1. monoclinic CaVAs<sub>2</sub>O<sub>8</sub>(100) slab in C2/m, slab thickness = 12.0 Å: HSEsol largest atomic spin magnetic moment 0.200 μ_B
2. beta-trisilicon tetranitride, Nb incorporated on the Si sublattice, doped with 8.33% niobium: PBEsol (remark: doubtful: differences from other cells or methods may come from unequal k-meshes, smearings or other settings) largest atomic spin magnetic moment 0.407 μ_B
3. monoclinic Co<sub>2</sub>Mn<sub>3</sub>O<sub>8</sub> in C2/m: r2SCAN+rVV10 largest atomic spin magnetic moment 2.616 μ_B
4. orthorhombic Ca<sub>2</sub>VO<sub>4</sub>(010) slab in Pbam, slab thickness = 4.6 Å: TASK largest atomic spin magnetic moment 1.156 μ_B
5. rhombohedral Tl<sub>2</sub>MnSnCl<sub>6</sub> in R-3: BEEF-vdW (remark: not the ground state) largest atomic spin magnetic moment 4.446 μ_B
6. BaMnPtO6 in P312, (11-20) surface, 7.7 Å film: TASK largest atomic spin magnetic moment 3.037 μ_B
7. scheelite-type praseodymium orthoarsenate: r²SCAN largest atomic spin magnetic moment 1.843 μ_B
8. CsCrP2S7 in C2: TASK largest atomic spin magnetic moment 3.280 μ_B
9. tetragonal MgCoNi<sub>2</sub>N in P4/mmm: HSE06 largest atomic spin magnetic moment 1.716 μ_B
10. orthorhombic MgNiO<sub>2</sub> in Pmmm: r2SCAN+rVV10 largest atomic spin magnetic moment 1.576 μ_B
11. Si8C7Ge in F-43m, neutral C vacancy (site 2 of 2), 64-atom cell: LC-ωPBE largest atomic spin magnetic moment 0.000 μ_B
12. orthorhombic AcScO<sub>3</sub> in Imma, Zr incorporated on the Ac sublattice, 1 of 8 replaced: PBEsol (remark: doubtful: differences from other cells or methods may come from unequal k-meshes, smearings or other settings) largest atomic spin magnetic moment 0.359 μ_B
13. triclinic CuMnGaSeS<sub>2</sub> in P1: N12 (remark: not the ground state) largest atomic spin magnetic moment 4.101 μ_B
14. hexagonal Mn<sub>2</sub>ZnC in P6<sub>3</sub>/mmc: HSE06 largest atomic spin magnetic moment 3.010 μ_B
15. monoclinic K<sub>2</sub>PuCl<sub>6</sub>(110) slab in C2/m, slab thickness = 11.7 Å: TASK largest atomic spin magnetic moment 4.483 μ_B
16. tetragonal Fe<sub>5</sub>Co<sub>2</sub>Pt<sub>2</sub>Ni(110) slab in P4mm, slab thickness = 5.7 Å: r²SCAN largest atomic spin magnetic moment 3.442 μ_B